Calculated properties

Q: What does LDA give for Si-doped wurtzite AlN with Si on 6.25% of cation sites and charge-compensating vacancies on 2.08% of cation sites ((0001) epitaxial film, +3% biaxial strain, alloy modeled by one Al44Si3N48 SQS) (remark: not checked against measurements)?
A: The longitudinal bulk acoustic wave velocity along the c axis, open circuit is 10.08 km/s.